α-cristobalite SiO₂(101) with 4.9 single Si-OH groups per nm², reaction O-TaCl4* + Si2H6 → O-TaHCl3* + SiH2(SiH3)Cl (ligand swap with a co-reactant; following O-H* + TaCl5 → O-TaCl4* + HCl; the grafted Ta is bonded to one O and one OH of the surface), surface cell area 1.63 nm²
functional: HSE06-D3(BJ)//r2SCAN+rVV10
remark: not checked against measurements
activation energy from the adsorbed state: 1.02 eV
transition-state energy relative to the separated reactants: 0.41 eV
backward barrier from the adsorbed products: 0.39 eV
ΔE‡_overall, largest rise from any state to a subsequent one, desorption step included: 1.12 eV

OH-terminated α-Al₂O₃(0001) with a bridging-OH coverage of 15.3 per nm², reaction O-H* + O-SiH2Cl* → (O)2SiH2* + HCl (later ligand exchange; following O-H* + SiH2Cl2 → O-SiH2Cl* + HCl; the grafted Si is bonded to one O of the surface), surface cell area 1.37 nm²
functional: RPBE//r2SCAN+rVV10
remark: r2SCAN+rVV10 missed its lab check on barriers
forward activation energy: 0.62 eV
ΔE‡_rev (referenced to an intermediate): 0.15 eV
ΔE‡_overall, largest rise from any state to a subsequent one, desorption step included: 0.62 eV

H-covered Si0.5Ge0.5(001)-2×1, strained to the lattice of Si (−2.0%), reaction H* + H* → H2(g) (recombinative desorption) at the two atoms of one dimer (Si-H and Ge-H), 2.36 nm² cell
functional: rev-vdW-DF2//r2SCAN+rVV10
remark: r2SCAN+rVV10 missed its lab check on barriers; a higher saddle may lie on the way; one random arrangement of the alloy; other bonds change too; the surface rearranged as it relaxed
forward activation energy: 1.98 eV
backward barrier from the adsorbed products: 0.66 eV

clean Si(001)-2×1, strained by −3.0% in its plane, reaction AsH3(g) → AsH2* + H* (dissociative adsorption) at the two atoms of one dimer (bare Si and bare Si), 2.22 nm² cell
functional: HSE06-D3(BJ)//r2SCAN+rVV10
remark: r2SCAN+rVV10 missed its lab check on barriers
activation energy from the adsorbed state: 0.73 eV
transition-state energy relative to the separated reactants: -0.52 eV
reverse activation energy: 2.04 eV

β-Si₃N₄(0001) with NH₂ and NH coverages of 6.0 and 6.0 nm⁻², etch step (*N)2(*NH)SiH + HF(g) → (*N)2SiHF···*NH2 (HF adding across the Si-N back bond (to *NH)), 1.50 nm² supercell
functional: r2SCAN+rVV10
remark: this method missed its lab check on barriers; a higher saddle may lie on the way
activation energy from the adsorbed state: 1.13 eV
transition-state energy relative to the separated reactants: 0.36 eV
reverse activation energy: 0.38 eV

a-HfO₂ with a surface OH coverage of 6.7 per nm², reaction O-[C5H13O2Si]* + Hf(NEtMe)4 → O-Hf(NEtMe)3* + [C5H13O2Si]NEtMe* (Hf(NEtMe)4 = tetrakis(ethylmethylamido)hafnium) at a full inhibitor layer of trimethoxy(propyl)silane (bound by Si(nPr)(OMe)3 + H* → SiC5H13O2* + CH4O; 2.5 per nm²), less one molecule per cell,, 1.19 nm² surface unit cell
functional: rev-vdW-DF2//r2SCAN+rVV10
remark: not checked against measurements; an unconfirmed saddle; crowded by its periodic images; one patch of a glass that a learned potential made
activation barrier from the adsorbed state: 1.93 eV

otherwise clean Ge(001)-(2×1) surface, reaction BCl2* → BCl* + Cl* (decomposition of an adsorbed fragment; the group's Cl moves to a surface Ge atom that is two bonds from its site, and its B atom bonds to a surface Ge atom that is two bonds from its site) at the two atoms of one dimer (Ge-BCl2 and Ge-Cl), surface cell area 2.56 nm²
functional: r2SCAN+rVV10
remark: this method missed its lab check on barriers
forward activation energy: 1.23 eV
reverse activation energy: 0.59 eV

4H-SiC(112̄0) with H on all other sites, reaction SiH2(g) → SiH2* (addition to dangling bonds; one Si atom bonds to the bare site) at a bare Si atom, next to an H-covered C atom, in-plane cell area 1.07 nm²
functional: r2SCAN+rVV10
remark: this method missed its lab check on barriers; no saddle was found
barrier height with respect to the start of the path: 0.00 eV